DFT results

[DFT (PBEsol)] Sc2ZrPd [P4/mmm]: density of states N(E) averaged over approximately E_F ± 0.2 eV = 1.109 states/eV per atom, Fermi velocity averaged over the Fermi surface = 3.023 10⁵ m/s, G_H = 42.79 GPa, isotropic Young's modulus in the Voigt–Reuss–Hill (VRH) scheme = 111.2 GPa, c11 = 158.0 GPa, c12 = 62.67 GPa
[WC] Au2Ag (1 0 0) surface [Cmcm], 6.1 Å thick film (remark: doubtful): density of states N(E) averaged over approximately E_F ± 0.2 eV = 0.316 states/eV per atom
[HSE06 hybrid DFT] ZrTiSi4 [Pmma], (100) surface, 7.2 Å film: density of states N(E) averaged over approximately E_F ± 0.2 eV = 0.299 states/eV per atom
[r2SCAN meta-GGA] ZrTi4Co (1 0 1) surface [P4/mmm], 11.4 Å thick film: density of states N(E) averaged over approximately E_F ± 0.2 eV = 0.962 states/eV per atom, spin polarization near E_F = 0.72 %, largest on-site spin moment = 1.194 μ_B
[r2SCAN meta-GGA] Sc6Rh5Ge (0 0 1) surface [Immm], 6.8 Å thick film (remark: doubtful): density of states N(E) averaged over approximately E_F ± 0.2 eV = 0.422 states/eV per atom
[HSE06 hybrid DFT] Ca2LaIr (0 1 0) surface [Pnma], 14.4 Å thick film: density of states N(E) averaged over approximately E_F ± 0.2 eV = 0.580 states/eV per atom
[r2SCAN meta-GGA] Y2Pt6Al, (001)-cut slab, film thickness ~12 Å, plane indexed on the ordered lattice, Pd replacing the outermost Pt atoms: density of states N(E) averaged over approximately E_F ± 0.2 eV = 0.375 states/eV per atom
[PBEsol+SOC] FeRh2Pt [I-4m2]: density of states N(E) averaged over approximately E_F ± 0.2 eV = 1.186 states/eV per atom, largest on-site spin moment = 3.002 μ_B, maximum magnitude of the site-projected orbital moment = 0.068 μ_B
[vdW-DF2] Ta5Mo2, (001)-cut slab, roughly 14 Å in thickness, a {310} face of the cubic parent, outermost tantalum substituted with hafnium: density of states N(E) averaged over approximately E_F ± 0.2 eV = 1.050 states/eV per atom
[r2SCAN meta-GGA] KRuO3 [R-3m]: density of states N(E) averaged over approximately E_F ± 0.2 eV = 0.502 states/eV per atom
[rev-vdW-DF2] NbRh2Al3 (1 1 0) surface [P4/mmm], 6.2 Å thick film: density of states N(E) averaged over approximately E_F ± 0.2 eV = 0.752 states/eV per atom
[SCAN+rVV10] La3ZnN (11-20) surface [R-3c], 14.1 Å thick film: density of states N(E) averaged over approximately E_F ± 0.2 eV = 0.755 states/eV per atom
[SG4] Ti2WB2, (100)-cut slab, film thickness ~9 Å, plane indexed on the ordered lattice, Sc replacing the outermost Ti atoms: density of states N(E) averaged over approximately E_F ± 0.2 eV = 0.626 states/eV per atom
[r2SCAN meta-GGA] BaCaZn [P4/nmm]: density of states N(E) averaged over approximately E_F ± 0.2 eV = 0.913 states/eV per atom
[HSE06 hybrid DFT] Zr2W2C3 (11-20) surface [R-3m], 6.3 Å thick film: density of states N(E) averaged over approximately E_F ± 0.2 eV = 0.400 states/eV per atom
[vdW-DF3-opt1] Ag5Al2 [R-3m]: density of states N(E) averaged over approximately E_F ± 0.2 eV = 0.284 states/eV per atom